Simulation summary

Task: estimate the rev-vdW-DF2 result for a bilayer of H-MoSeTe (Te-Mo-Se from the bottom) on H-MoSeTe (Se-Mo-Te from the bottom) in AbA CbC stacking (sites lettered from the bottom, anions in capitals) (remark: not checked against measurements).
Answer: in-plane rigid-layer mode frequency 7.3 cm⁻¹ and rigid-layer compressional mode frequency 23.6 cm⁻¹